Computed values

We ran r²SCAN with semicore states on an O atom (bonded to 1 In and 2 Ga at 1.85 to 2.16 Å) in underdense amorphous InGaZnO4 of density 4.75 g/cm³ (melt-quench model no. 3, without defects) (remark: such values missed their lab check; a learned potential made the glass) and found that its ¹⁷O C_Q is 4.96 MHz.